| Formula | Space group | System | experiment | Functional | Remark | Result |
|---|---|---|---|---|---|---|
| MgNi₃(101̄0) surface | P6₃/mmc | 8.9 Å slab | - | DFT-LDA | - | net magnetization 0.3 μB/atom |
| Ir₄Cu(101) surface | I4/m | 9.6 Å slab | - | HSEsol | - | E_vac − E_F 4.9 eV |
| Sc₂PtPdGa₄ | - | (010) surface slab, roughly 8 angstroms thick, using the ordered phase's crystallographic axes, outermost gallium atoms replaced by tin | - | DFT (PBEsol) | - | calculated band gap 0.0 eV |
| Mg₃Cd₃S₄Te₂ | Cm | Mgᵢ⁰, supercell size: 36 atoms, reference: pure elements | - | DFT (r2SCAN) | doubtful: a label or description may not fit the structure that was computed | defect formation energy 1.1 eV |
| MgPt₄Zn₂Ge | P4/mmm | Ni_Zn (next to 4 Ge and 8 Pt), Ni doping level: 12.5% | - | DFT (r2SCAN) | - | cell parameter a 4.017 Å; cell parameter along the c axis 7.256 Å; average nearest-neighbor distance at the 12-coordinate dopant site 2.689 Å; relative change in volume per atom -0.699 % |
| Ga₃PAs₂ | C2/m | - | - | DFT (PBEsol) | - | volume 18 A^3/atom |
| GaAl5As5Sb | P3m1 | neutral As vacancy (site 2 of 5), 48-atom cell, from the pure elements | - | DFT (r2SCAN) | doubtful | defect formation energy 3.3 eV |
| AcGaF6 | R-3m | - | - | DFT (PBEsol) | - | conduction-band effective mass 0.47 m0 |
| SrRh₄Ga₆ | P6̄m2 | Hᵢ⁰, supercell size: 33 atoms, reference: pure elements | - | DFT (PBEsol) | - | defect formation energy -0.2 eV |
| In₆P₄AsSb | P3m1 | Ge_As, 1 out of 4 | - | DFT (PBEsol) | doubtful | ΔE_sub 0.8 eV |
| NbSnTe₂SSe | Pm | - | - | r2SCAN+D3(BJ) | - | calculated band gap 0.0 eV |
| Cu₄Zn₂SnGeSeS₃Te₄ | Cm | - | - | PET-OMat-S (machine-learned potential) | - | formation enthalpy -0.3 eV/atom |
| Na₂PdO₃ | C2/m | Liᵢ⁰, supercell of 36 atoms | - | DD-RSH-CAM | - | calculated width of the largest electronic gap close to E_F 3.092 eV; calculated HOMO-LUMO energy gap ΔE_HL 3.092 eV; total magnetic moment per cell 1 Bohr magnetons; maximum atom-resolved spin moment 0.661 Bohr magnetons |
| Pt₄Ag₂Se₅S | Cm | - | - | DFT (r2SCAN) | - | elastic Debye temperature θ_D 184.2 K |
| cooperite (platinum(II) sulfide) | - | Cd_Pt, 1 out of 16 | undoped PtS (P42/mmc): optical gap 0.8 eV (298 K) | DFT (r2SCAN) | - | calculated width of the largest electronic gap close to E_F 0.668 eV; calculated HOMO-LUMO energy gap ΔE_HL 0.668 eV |
| 6H-BaFeO₃ | P6₃/mmc | V_Ba⁰ (site 2 of 2), supercell of 30 atoms | - | MVS | - | density of states N(E) averaged over approximately E_F ± 0.4 eV 0.129 states/eV per atom; spin polarisation in the vicinity of the Fermi level -25.92 %; total magnetic moment per cell 22 Bohr magnetons; maximum atom-resolved spin moment 3.881 Bohr magnetons |